Computed values

r²SCAN on r²SCAN+rVV10 geometries run on unsupported (001) nanosheet comprising 6 cationic layers of orthorhombic Pca21-HfO2, polar axis c, 1×2 cell, with 2 × (OH⁻ added on the positive face and H⁺ added on the negative face), doped with 2 Nd for Hf and 1 O vacancy per 52 Å² cell, dopants in the middle layers (remark: not checked against measurements; the doped film is only metastable; sensitive to the arrangement of H; its sign can depend on which middle layer the dopants took) finished: ΔE_vac(doped) − ΔE_vac(undoped) with ΔE_vac taken as positive minus negative polar face = -1.49 eV
HSE06-D3(BJ)//r²SCAN+rVV10 run on bulk ZnCl2 (space group Pna21), etch reaction ZnCl2(s) + 2 CO(g) → ZnCl2(CO)2(g) (remark: only r2SCAN+rVV10 has a lab check's verdict) finished: total reaction energy per atom removed = 1.23 eV
transition-state theory on optB88-vdW//r²SCAN+rVV10 run on pristine W(110), reaction Mo(CO)6 → Mo(CO)5* + CO* at a full inhibitor layer of hexanethiol (bound by HexSH → C6H13S* + ½ H2; 6.1 per nm²), 1.48 nm² cell, gas at 10 Pa (remark: not checked against measurements; from a constrained structure, not a true saddle; other bonds change too; the inhibitors move aside, over an unknown barrier; the top may be a constrained point on the way into the layer; with estimated vibrations) finished: log10(k/s⁻¹) from the adsorbed state at 250 °C = -23.3
transition-state theory on RPBE//r²SCAN+rVV10 run on α-cristobalite SiO2(101) surface with a single-silanol density of 4.9 nm⁻², reaction O-Mo(NtBu)2(NMe2)* + H2S → O-Mo(NtBu)2(SH)* + HNMe2 (co-reactant's ligand exchange; following O-H* + Mo(NtBu)2(NMe2)2 → O-Mo(NtBu)2(NMe2)* + HNMe2; the grafted Mo is bonded to one O of the surface), 1.63 nm² cell (remark: r2SCAN+rVV10 missed its lab check on barriers; the products lie above the transition state) finished: decadic logarithm of the rate per available site in 1/s, from the gas phase over the barrier, at 1 Torr and 100 °C = -2.5, decadic logarithm of the rate per available site in 1/s, from the gas phase over the barrier, at 1 Torr and 200 °C = -1.6, decadic logarithm of the rate per available site in 1/s, from the gas phase over the barrier, at 1 Torr and 300 °C = -1.0, decadic logarithm of the rate per available site in 1/s, from the gas phase over the barrier, at 1 Torr and 400 °C = -0.5
RPBE-D3//r²SCAN+rVV10 run on H2O on free-standing graphene, coverage 0.77 per nm², intact finished: E_ads (negative for stable adsorption) = -0.13 eV
HSE run on bixbyite In2O3 (space group Ia-3, no. 206), Na_{In}, C2-symmetric In site, neutral finished: on-site spring constant k_min of sodium in the most compliant direction = 4.9 eV/Å², intermediate principal on-site spring constant k_mid of sodium = 7.0 eV/Å², on-site force constant of Na along the stiffest direction = 7.8 eV/Å²
scalar-relativistic CCSD(T) run on isolated neutral As–Pt atom pair, lowest electronic state found, head-on collision, by centre-of-mass energy (remark: not checked against measurements; lacks spin-orbit coupling, which matters here) finished: r_min(E = 1 eV) = 1.747 Å, r_min(E = 3 eV) = 1.690 Å, r_min(E = 10 eV) = 1.564 Å, r_min(E = 30 eV) = 1.387 Å, r_min(E = 100 eV) = 1.151 Å
r²SCAN-D4//ωB97X-D3(BJ) run on gaseous Ru(NH2)⁺, quintet, cation of: amidoruthenium finished: E(triplet) − E(quintet) = 0.37 eV
r²SCAN+rVV10 run on H2S adsorbed on bare monoclinic ZrO2(-111), coverage 0.75 per nm², reacted: split into SH (on Zr) and H (on O), 1 S-H bond opened (remark: not checked against measurements; other products may be lower) finished: energy change on reactive adsorption of the gas-phase molecule (negative if exothermic) = -1.52 eV
harmonic transition-state theory on r²SCAN+rVV10//rev-vdW-DF2 run on the reaction CH3C(O)NC* + O* → CH2C(O)NC* + OH* on Ni(111) (remark: the same calculation in rev-vdW-DF2 missed its lab check on barriers) finished: log10 of the forward rate constant in s⁻¹ at 200 °C, per site at unit coverages = 1.6, log10 of the forward rate constant in s⁻¹ at 300 °C, per site at unit coverages = 3.4, log10 of the forward rate constant in s⁻¹ at 400 °C, per site at unit coverages = 4.7, common logarithm of the rate constant of the back reaction in s⁻¹ per site, at 300 °C and unit coverages = 8.9
r²SCAN+rVV10//rev-vdW-DF2 run on CH3O(ads) → HCHO(ads) + H(ads) on RhAl(110) with mixed Al/Rh termination (remark: not checked against measurements) finished: energy change of the surface reaction, each species adsorbed on its own = 0.30 eV
HSE06 on r²SCAN geometries run on amorphous indium zinc oxide with an atomic In:Zn ratio of 1:2, O atom (bonded to 2 In and 2 Zn; 3.56 Å from the defect) at an O vacancy holding one H (charge -1; as H on metal; the missing O was bonded to 2 In and 2 Zn; nearest metals Zn at 1.9 Å, Zn at 2.0 Å, In at 2.2 Å, In at 2.4 Å and Zn at 3.3 Å) (remark: such values missed their lab check; a learned potential made the glass; it may ionize in a larger cell; metals trap two of the electrons, and in HSE06 such forms are almost never as stable as charge +1) finished: ¹⁷O quadrupolar coupling constant C_Q = -2.21 MHz
DFT-LDA run on wurtzite-type BeO with magnesium substituted on 16.7% of the cation sites, stress-free, one quasi-random Be40Mg8O48 cell (remark: not checked against measurements) finished: cell length a = 2.768 Å, unit-cell parameter c = 4.427 Å
DFT-LDA run on cation-codoped polar orthorhombic ZrO2 containing Sr (3.12% of cation sites) and Ta (6.25% of cation sites), stress-free, one quasi-random Zr29Ta2SrO64 cell finished: εr^S (static, mean) = 25.0, long-axis (a) static dielectric constant, strain-clamped = 21.9, static dielectric tensor component ε22 at constant strain = 27.7, low-frequency dielectric constant along [001], the polar axis, at constant strain = 25.6
r²SCAN run on germanium dangling bond with two Si back-bonds and one Ge back-bond near the SiO2/Si0.5Ge0.5(001) interface, Si0.5Ge0.5 relaxed, 0.5 Å into the Si0.5Ge0.5 from interface 2, total charge 0, reaction: Ge• + H2 → Ge-H + H (remark: one path at one site in one model; the released atom ends up bonded, not free; the same calculation in HSE06 missed its lab check) finished: activation energy of the reverse reaction = 0.93 eV
r²SCAN ΔSCF run on monoclinic InGaZnO4 (space group P2/m, no. 10), (O_{i}–Si_{Ga}) defect complex, Ga and Zn ordered in rows, charge -1, on the O site with 2 Ga at 1.89 to 1.90 Å and 2 Zn at 1.99 to 2.34 Å, atom: O with 1 Si at 1.70 Å, 1 Ga at 1.84 Å and 1 Zn at 2.03 Å, part of the defect (remark: such values missed their lab check) finished: O 1s XPS chemical shift vs. the mean of all oxygen sites in the defect-free crystal = -1.12 eV, O 1s BE shift due to initial-state effects, relative to the pristine bulk value averaged over O sites = -1.63 eV, ΔEB(O 1s) due to final-state effects (vs. site-averaged O in the pristine host) = 0.51 eV
rev-vdW-DF2//r²SCAN+rVV10 run on EtOH adsorbed on fluorinated rutile TiO2(110), with 5.2 terminal F and 5.2 bridging F per nm², coverage 0.87 per nm², intact (remark: not checked against measurements; depends on the slab's thickness; the surface is metastable, as it has a lower form) finished: E_ads (negative for stable adsorption) = -0.49 eV
scalar-relativistic r²SCAN run on isolated neutral Sb–Ba atom pair, lowest electronic state found finished: gap from the lowest to the next electron configuration found with the atoms 1.2 Å apart = 0.94 eV, gap from the lowest to the next electron configuration found with the atoms 1.3 Å apart = 0.91 eV, gap from the lowest to the next electron configuration found with the atoms 1.4 Å apart = 0.59 eV, gap from the lowest to the next electron configuration found with the atoms 1.5 Å apart = 0.21 eV, gap from the lowest to the next electron configuration found with the atoms 1.6 Å apart = 0.13 eV, gap from the lowest to the next electron configuration found with the atoms 1.8 Å apart = 0.61 eV
harmonic transition-state theory on rev-vdW-DF2 run on N2* → 2 N* on O-precovered Mo(110) (10.7 O/nm²), 1.12 nm² cell (remark: this method missed its lab check on clean surfaces' barriers; the layer rearranges into a higher form than its reference, and a lower one may exist; the layer has a lower arrangement that the search missed; the barrier may be far too high, as the path may not begin at the reactant's lowest pose) finished: common logarithm of the rate constant of the back reaction in s⁻¹ per site, at 300 °C and unit coverages = -19.2
LAK on r²SCAN geometries run on a-In–Ga–Zn–O with cation ratio In:Ga:Zn = 2:2:1, In atom (bonded to 6 O; 3.86 Å from the defect) at interstitial H (charge -1; as H on metal; nearest metals In at 1.9 Å, In at 2.0 Å, Zn at 2.5 Å, Ga at 2.7 Å and Zn at 3.1 Å) (remark: such values missed their lab check, which had only other elements; a learned potential made the glass; usually not the lowest form at this charge; includes a lasting rearrangement of the glass) finished: ¹¹⁵In NMR quadrupolar coupling parameter C_Q = -170 MHz
r²SCAN run on substitutional Ag at the Al site of the Σ5 (310)[001] symmetric tilt grain boundary in CsCl-type RuAl, one solute atom per 0.84 nm² (remark: not checked against measurements) finished: solute segregation energy to the energetically preferred site from a substitutional site in bulk RuAl (negative if bound) = -1.67 eV
HSE06 (partly with r²SCAN force constants) + T-matrix and Boltzmann transport run on 4H-SiC, Hf_{Si}, 4H polytype, quasi-cubic (k) Si site, neutral, 1e20 defects/cm³, 300 K, relaxation-time approximation (remark: the same calculation in r2SCAN missed its lab check; from a small supercell, whose images affect the defect strongly) finished: frequency up to which the spectral thermal conductivity integrates to 50% of κ_lat = 6.1 THz, cutoff phonon mean free path for 50% accumulation of κ_lat = 85 nm
one-shot HSE06 on r²SCAN+rVV10 orbitals and geometries run on unsupported (010) nanosheet comprising 2 cationic layers of orthorhombic Pca21-HfO2, polar axis c, in-plane lattice relaxed, with areas as cut, bare (remark: not checked against measurements; the film left that phase as it relaxed, and what it became depends on the search) finished: surface excess energy per unit area relative to the parent crystal, averaged over both sides = 1.673 J m-2, energy difference E − Em (m: bulk monoclinic P21/c phase) = 1446.3 meV per cation
HSE run on ZrSiO4 (space group I41/amd), vacancy of O next to a vacancy of O, in its lowest form at each charge (remark: an unsure charge correction; not checked against measurements) finished: trace of the relaxation volume tensor for q = +4, EF at the VBM = 5.4 Å^3, relaxation volume at charge +4, Fermi level at the bottom of the conduction band = 23.1 Å^3